Calculated properties

## amorphous In-Ga oxide (In:Ga = 1:1), In atom (bonded to 5 O at 2.06 to 2.20 Å), defect-free, quenched sample 8
r2SCAN with semicore states results
remark: such values missed their lab check, which had only other elements; a learned potential made the glass; the sign means little, as η is near 1
¹¹⁵In NQCC (C_Q): -168 MHz

## amorphous In-Zn mixed oxide with a molar In-to-Zn ratio of 1:1, In atom (bonded to 5 O at 2.05 to 2.32 Å), undefected host, quenched structure no. 6
r2SCAN with semicore states results
remark: such values missed their lab check, which had only other elements; a learned potential made the glass
¹¹⁵In NQCC (C_Q): 245 MHz

## amorphous InGaZnO_x (In/Ga/Zn molar ratio 4/1/1), In atom (with a share of the trapped electrons; neighbours O at 2.20, 2.21, 2.23 and 2.34 Å; nearest metal Ga at 2.82 Å; 4.95 Å from the defect) at an O vacancy holding one H (charge -1; as H on metal; the missing O was bonded to 2 In, 1 Ga and 1 Zn; nearest metals Zn at 2.0 Å, In at 2.2 Å, In at 2.3 Å, Ga at 2.5 Å and Ga at 3.3 Å)
HSE06 on r2SCAN geometries results
remark: such values missed their lab check, which had only other elements; a learned potential made the glass; it may ionize in a larger cell; metals trap two of the electrons, and in HSE06 such forms are almost never as stable as charge +1
¹¹⁵In NQCC (C_Q): 188 MHz
EFG asymmetry parameter η: 0.68

## amorphous In-Zn mixed oxide with a molar In-to-Zn ratio of 2:1, In atom (bonded to 5 O at 2.04 to 2.22 Å), undefected host, quenched structure no. 7
r2SCAN with semicore states results
remark: such values missed their lab check, which had only other elements; a learned potential made the glass
¹¹⁵In NQCC (C_Q): 199 MHz

## amorphous In-Ga-Zn oxide (In:Ga:Zn = 3:2:1), In atom (bonded to 6 O; 3.96 Å from the defect) at interstitial H (charge -1; as a hydroxyl; nearest metals Ga at 2.3 Å, In at 2.3 Å, In at 2.6 Å, In at 2.9 Å and Ga at 2.9 Å)
HSE06 on r2SCAN geometries results
remark: such values missed their lab check, which had only other elements; a learned potential made the glass; it may ionize in a larger cell; metals trap two of the electrons, and in HSE06 such forms are almost never as stable as charge +1
¹¹⁵In NQCC (C_Q): 225 MHz

## amorphous InGaZnO_x (In/Ga/Zn molar ratio 10/1/1), In atom (bonded to 5 O at 2.03 to 2.22 Å), undefected host, quenched structure no. 5
LAK on r2SCAN geometries results
remark: such values missed their lab check, which had only other elements; a learned potential made the glass
¹¹⁵In NQCC (C_Q): 197 MHz

## amorphous In-Ga mixed oxide with a molar In-to-Ga ratio of 2:1, In atom (bonded to 6 O; 3.59 Å from the defect) at an O vacancy (charge 0; the missing O was bonded to 2 In and 1 Ga; nearest metals Ga at 1.6 Å, In at 1.9 Å, In at 2.6 Å, Ga at 3.1 Å and In at 3.6 Å)
HSE06 on r2SCAN geometries results
remark: such values missed their lab check, which had only other elements; a learned potential made the glass
¹¹⁵In NQCC (C_Q): 294 MHz

## amorphous InGaZnO_x (In/Ga/Zn molar ratio 1/2/1), In atom (bonded to 5 O; 2.76 Å from the defect) at interstitial H (charge -1; as a hydroxyl; nearest metals Zn at 2.3 Å, Ga at 2.6 Å, In at 2.7 Å, In at 2.7 Å and In at 2.8 Å)
HSE06 on r2SCAN geometries results
remark: such values missed their lab check, which had only other elements; a learned potential made the glass; metals trap two of the electrons, and in HSE06 such forms are almost never as stable as charge +1; includes a lasting rearrangement of the glass; the sign means little, as η is near 1
¹¹⁵In NQCC (C_Q): -271 MHz

## amorphous InGaZnO_x (In/Ga/Zn molar ratio 5/1/3), In atom (bonded to 6 O at 2.11 to 2.34 Å), undefected host, quenched structure no. 5
LAK on r2SCAN geometries results
remark: such values missed their lab check, which had only other elements; a learned potential made the glass
¹¹⁵In NQCC (C_Q): -113 MHz

## amorphous In-Ga-Zn oxide (In:Ga:Zn = 2:3:1), In atom (bonded to 6 O; to 5 O without the defect; 2.84 Å from the defect) at an O vacancy (charge +2; the missing O was bonded to 4 In; nearest metals In at 2.2 Å, In at 2.4 Å, In at 2.6 Å, Ga at 2.7 Å and In at 2.8 Å)
HSE06 on r2SCAN geometries results
remark: such values missed their lab check, which had only other elements; a learned potential made the glass
¹¹⁵In NQCC (C_Q): 380 MHz

## amorphous In-Zn mixed oxide with a molar In-to-Zn ratio of 1:2, In atom (bonded to 6 O at 2.09 to 2.53 Å), undefected host, quenched structure no. 7
LAK on r2SCAN geometries results
remark: such values missed their lab check, which had only other elements; a learned potential made the glass
¹¹⁵In NQCC (C_Q): 360 MHz

## amorphous In-Ga mixed oxide with a molar In-to-Ga ratio of 1:2, In atom (bonded to 6 O; 2.64 Å from the defect) at interstitial H (charge -1; as a hydroxyl; nearest metals In at 2.5 Å, In at 2.5 Å, Ga at 2.5 Å, Ga at 2.6 Å and In at 2.6 Å)
HSE06 on r2SCAN geometries results
remark: such values missed their lab check, which had only other elements; a learned potential made the glass; metals trap two of the electrons, and in HSE06 such forms are almost never as stable as charge +1
¹¹⁵In NQCC (C_Q): 120 MHz

## amorphous-phase In2O3, In atom (bonded to 6 O at 2.10 to 2.29 Å) (the higher in coupling of 2 such), undefected host, quenched structure no. 7
LAK on r2SCAN geometries results
remark: such values missed their lab check, which had only other elements; a learned potential made the glass
¹¹⁵In NQCC (C_Q): 257 MHz

## amorphous In-Ga mixed oxide with a molar In-to-Ga ratio of 3:1, In atom (bonded to 5 O; 2.85 Å from the defect) at interstitial H (charge -1; as a hydroxyl; nearest metals In at 2.6 Å, In at 2.6 Å, In at 2.9 Å, In at 3.2 Å and In at 3.5 Å)
LAK on r2SCAN geometries results
remark: such values missed their lab check, which had only other elements; a learned potential made the glass; metals trap two of the electrons, and in HSE06 such forms are almost never as stable as charge +1; the sign means little, as η is near 1
¹¹⁵In NQCC (C_Q): 244 MHz

## amorphous In-Ga-Zn oxide (In:Ga:Zn = 2:1:2), In atom (bonded to 5 O; 4.00 Å from the defect) at an O vacancy (charge +2; the missing O was bonded to 1 In, 1 Ga and 2 Zn; nearest metals Ga at 2.1 Å, Zn at 2.4 Å, In at 2.6 Å, Zn at 2.8 Å and In at 3.1 Å)
LAK on r2SCAN geometries results
remark: such values missed their lab check, which had only other elements; a learned potential made the glass; includes a lasting rearrangement of the glass
¹¹⁵In NQCC (C_Q): 183 MHz

## amorphous InGaZnO_x (In/Ga/Zn molar ratio 3/1/1), In atom (with a share of the trapped electrons; neighbours O at 2.14, 2.15, 2.16 and 2.25 Å; nearest metal Zn at 2.55 Å; 2.93 Å from the defect) at interstitial H (charge -1; as a hydroxyl; nearest metals Ga at 2.5 Å, In at 2.7 Å, Ga at 2.7 Å, In at 2.9 Å and Ga at 3.1 Å)
DFT (r2SCAN) results
remark: such values missed their lab check, which had only other elements; a learned potential made the glass; it may ionize in a larger cell; metals trap two of the electrons, and in HSE06 such forms are almost never as stable as charge +1; includes a lasting rearrangement of the glass
¹¹⁵In NQCC (C_Q): -139 MHz
EFG asymmetry parameter η: 0.16